First-principles data

MGGAC gives a (10-10)-oriented Al6 Ni1 Zn2 surface (P-62m) (17.9 Å film) an electron work function of 4.6 eV.
DFT (r2SCAN) gives a (100)-oriented slab of Mn1 Si1 Sr1 (about 10 Å thick (on the ordered crystal's own axes), with La for the outermost Sr) (remark: doubtful) an electron work function of 3.0 eV.
SOGGA predicts that a (10-10)-oriented Al1 Mg1 Y1 surface (P63/mmc) (13.1 Å film) has an electron work function of 3.5 eV.
r2SCAN+SOC gives a (101)-oriented Nb4 Pt1 Ta5 surface (P4/mmm) (9.6 Å film) an electron work function of 3.6 eV.
DFT (r2SCAN) gives the (11-20) surface of WB2 (R-3m) (6.0 Å film) an electron work function of 4.8 eV.
DFT-PBEsol gives a (100)-oriented Nb1 Ni1 Rh1 surface (Amm2) (13.5 Å film) an electron work function of 4.6 eV.
DFT (r2SCAN) predicts that a (001) film of NbV2Ga2 (about 10 Å thick ({110} on the underlying tetragonal axes), with Ta for the outermost V) has an electron work function of 3.6 eV.
hybrid DFT (HSE06) gives the (110) surface of TiIrPdCu (F-43m) (4.3 Å film) (remark: doubtful: the cells may differ in a second way, such as a distortion that only some of them made, so their differences needn't come from the stated change) an electron work function of 4.5 eV.